Computed values

Be2TeSe [I-42d], at 600 K by r²SCAN → lattice thermal conductivity κL in the a direction 20 W/m-K, κL,b 20 W/m-K, lattice thermal conductivity along [001] 20 W/m-K
rubidium hydroxide [Cmc2_1, no. 36] by r²SCAN (remark: without LO-TO splitting) → maximum zone-center phonon frequency (no LO-TO splitting) 3602 1/cm
LaInS3 [Pnma] by HSE06 with spin–orbit coupling → intrinsic Seebeck coefficient at 900 K -376 μV/K
RhSbSe [P213] by r2SCAN with spin–orbit coupling (remark: The undoped crystal's own electrons and holes change the coefficient by 10 μV/K or more up to 10¹⁹ per cm³ at 900 K, and the second set's often at heavier doping and lower temperature too. Those values hang on the gap, and on giving electrons and holes the same relaxation time. r2SCAN usually makes a gap too narrow. HSE06 gives these bands a gap of 1.13 eV) → intrinsic electrical conductivity divided by the relaxation time at 600 K 0.0072 ×10¹⁸ per Ω m s, intrinsic electrical conductivity divided by the relaxation time at 900 K 0.18 ×10¹⁸ per Ω m s